At the r²SCAN+rVV10 level, NaCa2As3 [Cmcm] shows a spectral width of the hyperbolic region of 2.82 eV, a CIELAB chroma C*ab of 2, a CIE 1976 lightness (L*) of 70, a redness (a*) of 2, a color coordinate b* of 0.00 and a minimum plasma energy over polarizations of 1.07 eV. At the HSE06 with spin-orbit coupling level, InSeI [P3m1] shows a ΔEg (smallest vertical gap minus band gap, HSE06 with SOC) of 0.00 eV and a spin–orbit lowering of the HSE06 gap Eg of 0.35 eV.